First-principles data

Formula & Symmetry & System & experiment & Theory & Remark & Formation enthalpy [eV atom⁻¹] \\
\hline
cubic ordered KTa0.5Nb0.5O3 & #225 & - & - & DFT-PBEsol & doubtful: it includes the strain energy of another functional's geometry & -2.66 \\
rhombohedral AgAl & #166 & - & - & SevenNet-0 (machine-learned potential) & - & -0.07 \\
HfO2 & C2/m & - & HfO2 (phase not stated): formation enthalpy -273.6 kcal/mol, or -3.955 eV/atom (298.15 K, combustion calorimetry) & SevenNet-0 (machine-learned potential) & - & -3.55 \\
In3Li5O4 & P2 & - & - & PBEsol+D3(BJ) & doubtful: it includes the strain energy of another functional's geometry & -1.34 \\
Pb2Hg6SeSTe6 & R3m & - & - & DFT (LDA) & doubtful: it includes the strain energy of another functional's geometry & -0.12 \\
trigonal CdSe3Zn2 & #156 & P3m1-ordered, unlike-pair fraction 17% & - & DFT-PBE & - & -0.66 \\
trigonal Al2C4Nb3Ti3 & #156 & - & - & DFT (LDA) & doubtful: it includes the strain energy of another functional's geometry & -0.76 \\
tin monotelluride (SnTe) & - & nanosheet & - & SCAN & doubtful: it includes the strain energy of another functional's geometry & -0.12 \\
monoclinic copper thiophosphate (Cu3PS4) & #7 & - & - & DFT-r2SCAN & - & -0.24 \\
tetragonal Al2LaO6Sc & #123 & - & - & DFT-PBE & - & -3.08 \\
RbMgHBr2 & Pmmm & - & - & MACE-MPA-0 (machine-learned potential) & - & -1.25 \\
NbSiAs & P4/nmm & - & - & DFT-PBE & - & -0.60 \\
orthorhombic FeGaGe & #70 & - & - & DFT-PBE & - & -0.12 \\
rhombohedral Ag5I2N & #166 & - & - & DFT-PBEsol & - & 0.34 \\
monoclinic CoPtSi & #6 & - & - & MACE-MPA-0 (machine-learned potential) & - & -0.48 \\
tetragonal Al2Ga4P3Sb3 & #115 & P-4m2-ordered, unlike-pair fraction 44% & - & DFT (LDA) & - & -0.23 \\
monoclinic SbSn2 & #3 & - & - & DFT-PBEsol & - & 0.01 \\
tetragonal CuH2 & #136 & - & - & PBE+D3 & doubtful: it relaxed to a cell whose proportions differ from the given one's by over 8% & 0.27 \\
tetragonal HfN2Nb & #123 & - & - & DFT (LDA) & - & -1.82 \\
LiSnO3 & P4mm & - & - & SevenNet-0 (machine-learned potential) & - & -1.32 \\
orthorhombic Al6As6BP & #44 & - & - & DFT-r2SCAN & doubtful: it includes the strain energy of another functional's geometry & -0.47 \\
RuPtCu2Al8 & C222 & - & - & DFT-PBE & - & -0.38 \\
GeS & F-43m & - & GeS (Pnma): formation enthalpy -69 kJ/mol, or -0.358 eV/atom (298 K) & PET-MAD-S 1.6 (machine-learned potential) & - & 0.10 \\
orthorhombic ordered In0.5Ga0.5P & #59 & - & - & DFT-PBE & doubtful: it includes the strain energy of another functional's geometry & 0.01 \\